{"formula": "AlP", "case": "sheet", "xc": "LDA", "remark": "without LO-TO splitting", "highest-frequency Γ mode without LO–TO splitting [cm^-1]": 541}
{"formula": "HfZrCl₄F₄", "sg": "P2", "xc": "SevenNet-l3i5+D3(BJ) (machine-learned potential)", "ΔEf [eV per atom]": -2.77}
{"formula": "HfGeO4", "sg": "Cmmm", "xc": "LDA", "hole eff. mass (directional harmonic avg.) [m0]": 1.625, "isotropic shear modulus μ (Hill approximation) [GPa]": 121.0, "aggregate Young's modulus Y (VRH) [GPa]": 311.8, "Poisson's ratio (Voigt–Reuss–Hill average)": 0.288, "vL (polycrystal) [km/s]": 7.061}
{"formula": "Fe2CoNi", "sg": "Cm", "case": "at 2.5 GPa", "xc": "PBEsol", "net spin moment [Bohr magnetons per atom]": 1.84}